Simulation summary

rutile TiO₂ | DFT-PBEsol | directional harmonic mean hole mass ⟨1/mh*⟩⁻¹ 3.497 m_0; vs measured: TiO2 (anatase, I41/amd): hole mass 0.8 m_e